[DD-r²SCANH with spin-orbit coupling] high-temperature cubic BaSO4: calculated VBM–CBM gap = 8.3 eV
[HSEsol] CdGaAlS4 (P222): calculated VBM–CBM gap = 3.0 eV
[HSE06] tetragonal TlAlF4 (P4/mmm, #123): calculated VBM–CBM gap = 5.5 eV
[GW (G0W0@r²SCAN)] gahnite (ZnAl2O4): calculated VBM–CBM gap = 7.2 eV
[HSE06] rhombohedral ordered AgBr0.5Cl1.5 (R-3m, #166): calculated VBM–CBM gap = 1.8 eV
[r2SCAN] cubic Lu3PS3 (Pm-3m, #221): calculated VBM–CBM gap = 0.5 eV
[r2SCAN] orthorhombic TlCuS (Pnma, #62): calculated VBM–CBM gap = 0.1 eV
[PBEsol] Heusler Mn2VAl (Fm-3m, #225): calculated VBM–CBM gap = 0.0 eV